formula & system & functional & remark & C_Q (e²qQ/h) of ⁷¹Ga [MHz] \\
\hline
amorphous indium gallium oxide with an atomic In:Ga ratio of 1:5 & Ga atom (bonded to 5 O; 2.50 Å from the defect) at interstitial H (charge +1; as a hydroxyl; nearest metals Ga at 2.5 Å, Ga at 2.6 Å, In at 2.7 Å, Ga at 3.2 Å and Ga at 3.4 Å) & HSE06 on r2SCAN geometries & such values missed their lab check; a learned potential made the glass; includes a lasting rearrangement of the glass & 13.4 \\
amorphous Ga-Zn oxide (Ga:Zn = 5:1) & Ga atom (bonded to 4 O and 1 H; to 5 O without the defect; 2.08 Å from the defect) at an O vacancy holding two H (charge +2; as one H on metal and a hydroxyl; the missing O was bonded to 2 Ga and 1 Zn; nearest metals Ga at 1.8 Å, Ga at 2.1 Å, Zn at 2.5 Å, Ga at 2.9 Å and Ga at 3.1 Å) & LAK on r2SCAN geometries & such values missed their lab check; a learned potential made the glass; the sign means little, as η is near 1 & -18.3 \\